Calculated properties

Mo2TiTe6 (space group C2/m)
functional: rVV10
formation energy per atom: -0.28 eV atom⁻¹

BiCd₂NaKAs (space group Imm2, orthorhombic)
functional: DFT (LDA)
remark: doubtful: it includes the strain energy of another functional's geometry
formation energy per atom: -0.31 eV atom⁻¹